PBEsol predicts that Pt at the coincidence-site interface joining Mo(001) to TiN(001) (0.79 nm² of interface per solute atom, surface cell ratio 8:9, relative rotation 45°, residual TiN strain -0.7% / -0.7%) (remark: not checked against measurements; an idealized interface, with no sites tried inside the TiN) has a minimum segregation energy over all sites, relative to a substitutional site in bulk Mo (negative if bound) of -2.67 eV.

r2SCAN ΔSCF predicts that a Zn atom (with a share of the trapped electrons; neighbours O at 1.96, 2.07 and 2.09 Å; nearest metal In at 2.61 Å; 3.09 Å from the defect) at interstitial H (charge -1; as a hydroxyl; nearest metals In at 2.7 Å, In at 2.7 Å, In at 2.9 Å, In at 3.1 Å and Zn at 3.1 Å) in amorphous oxide of In and Zn in the atomic ratio 1:1 (remark: not checked against measurements; a learned potential made the glass; it may ionize in a larger cell; metals trap two of the electrons, and in HSE06 such forms are almost never as stable as charge +1; includes a lasting rearrangement of the glass; without the cell's charged background, about 0.2 eV higher per unit of positive charge) has a Zn 2p chemical shift in binding energy, referenced to the average of all Zn sites in the defect-free film of 0.15 eV.